Calculated properties

HSE06 hybrid DFT gives Mn substituting for Cr (site 2 of 3) in Cr3WMo2C6 (P3m1) (8.33% Mn) a density of states within about 0.4 eV of the Fermi level of 0.169 states/eV per atom.

DFT-LDA gives CaZr3N4 (P63/mmc) a density of states within about 0.4 eV of the Fermi level of 0.257 states/eV per atom.

DFT-LDA predicts that the (11-20) facet of trigonal IrAg2CuAl4 (P3m1, trigonal) (10.5 Å slab) (remark: doubtful: it includes the strain energy of another functional's geometry) has a surface energy of 1.55 J/m2.

GGA-PBEsol gives the (001) surface of Co4InO8 (F-43m) (8.1 Å film) a density of states within about 0.2 eV of the Fermi level of 0.591 states/eV per atom, a spin polarisation near the Fermi level of -71.67 % and a largest spin moment on one atom of 0.362 μB.